{"compound": "hydroxylated monoclinic HfO2(-111) surface (2.3 terminal OH/nm², 2.3 bridging OH/nm²)", "system": "Ti atom (bonded to 4 F, and to 2 O of the surface) of intact adsorbed TiF4, surface concentration Γ = 0.76 nm⁻²", "method": "HSE06 ΔSCF on r2SCAN+rVV10 geometries", "remark": "not checked against measurements; less sure, as electrons probably drifted into a level that the hole pulls down; less sure for a transition metal in a compound", "Ti 2p3/2 CLS relative to Ti coordinated to 4 F in an isolated TiF4 molecule [eV]": -2.98}